According to r²SCAN, YGaO$_{3}$ (yttrium gallium oxide) (R3c, #161) has a calculated density of 6.13 g cm⁻³, an energy above the convex hull of competing phases of 83 meV per atom and an E$_{coh}$ of 6.04 eV per atom. According to r2SCAN+rVV10, ordered Mg$_{0.5}$Hg$_{0.5}$P$_{2}$ (Pc, #7) has a magnetic moment of 0.0 μB per atom. According to r²SCAN, cubic boron antimonide has a shear modulus of 92 GPa and a Young's modulus E of 213 GPa. At the PBEsol level, B20 PtAl (P2$_{1}$3, #198) shows a 300 K nanowire resistivity for a square cross section 8 nm on a side of 75.5 μΩ·cm.